Within DFT-PBEsol, Ir₄Pt₂CoNiSi₈ in Cm, No. 8 is found to have a theoretical density of 11.31 g/cm³, an average nearest-neighbor distance of 2.348 Å, an a of 10.70 Å, a unit-cell edge length b of 6.814 Å, a c-axis lattice parameter of 8.073 Å and a β angle of the conventional unit cell of 131.5 °.
Hf5CPN3 in Cm was studied in DFT (r2SCAN), where its theoretical density equals 12.55 g/cm³, its average nearest-neighbor distance equals 2.246 Å, its a equals 10.46 Å, its unit-cell edge length b equals 4.719 Å, its c-axis lattice parameter equals 7.391 Å and its β angle of the conventional unit cell equals 134.9 °.
ZrTiCl₈ in P2, No. 3 was studied in PBE+D3(BJ), where its theoretical density equals 2.681 g/cm³, its average nearest-neighbor distance equals 2.326 Å, its a equals 6.061 Å, its unit-cell edge length b equals 7.317 Å, its c-axis lattice parameter equals 6.206 Å and its β angle of the conventional unit cell equals 107.9 °.
NaLiCl₂ in P4/mmm, No. 123 was studied in DFT (r2SCAN), where its theoretical density equals 2.141 g/cm³, its average nearest-neighbor distance equals 2.693 Å, its average bond length from Na to its 6 closest atoms equals 2.694 Å and its average bond length from Li to its 6 closest atoms equals 2.694 Å.